{"compound": "LuCa4B3O10", "space_group": "Cm", "system": "neutral vacant B site (VB) (site 2 of 2), 36-atom cell, from the pure elements", "method": "MACE-MPA-0 (machine-learned potential)", "formation energy [eV]": 8.24}
{"compound": "Bi2RhY", "space_group": "P4/nmm", "system": "neutral vacant Rh site (VRh), 32-atom cell, from the pure elements", "method": "HSE06", "remark": "doubtful: it includes the strain energy of another functional's geometry", "formation energy [eV]": 0.46}
{"compound": "In6GaSb7", "space_group": "P1", "system": "neutral In vacancy (site 4 of 6), 28-atom cell, from the pure elements", "method": "optB88-vdW", "remark": "doubtful: it includes the strain energy of another functional's geometry", "formation energy [eV]": 1.69}
{"compound": "Ga3PAs2", "space_group": "C222_1", "system": "neutral As antisite on the P site (AsP), 24-atom cell, from the pure elements", "method": "HSE06", "remark": "doubtful: it includes the strain energy of another functional's geometry", "formation energy [eV]": 0.14}
{"compound": "Zr3N2", "space_group": "R-3c", "system": "neutral native Zr interstitial (Zr_i), 30-atom cell, Zr-rich", "method": "MACE-MPA-0 (machine-learned potential)", "formation energy [eV]": 6.42}
{"compound": "Ga4N2PSb", "space_group": "Pmm2", "system": "neutral Ga antisite on the P site (GaP), 32-atom cell, from the pure elements", "method": "r²SCAN", "formation energy [eV]": 1.44}
{"compound": "Ru6Ti5Sb", "space_group": "Immm", "system": "neutral vacant Ru site (VRu) (next to 6 Ru, 2 Sb and 6 Ti), 24-atom cell, from the pure elements", "method": "PBEsol", "formation energy [eV]": 1.48}
{"compound": "InTi2N", "space_group": "R3m", "system": "neutral vacant In site (VIn), 28-atom cell, from the pure elements", "method": "SOGGA", "remark": "doubtful: it includes the strain energy of another functional's geometry", "formation energy [eV]": 2.18}
{"compound": "In8P4As3Sb", "space_group": "Cm", "system": "neutral vacant In site (VIn) (site 3 of 8), 32-atom cell, from the pure elements", "method": "LDA", "remark": "doubtful: it includes the strain energy of another functional's geometry", "formation energy [eV]": 3.97}
{"compound": "Y2SiSe", "space_group": "P4/mmm", "system": "neutral Y vacancy (next to 2 Se and 4 Si), 32-atom cell, from the pure elements", "method": "TM", "remark": "doubtful: it includes the strain energy of another functional's geometry", "formation energy [eV]": 5.30}
{"compound": "Y3LaTe4", "space_group": "Cmmm", "system": "neutral vacant La site (VLa), 32-atom cell, from the pure elements", "method": "PBEsol", "formation energy [eV]": 1.03}
{"compound": "BiZnSrSb", "space_group": "C2/m", "system": "neutral Sb antisite on the Bi site (SbBi), 32-atom cell, from the pure elements", "method": "SevenNet-0 (machine-learned potential)", "formation energy [eV]": -0.12}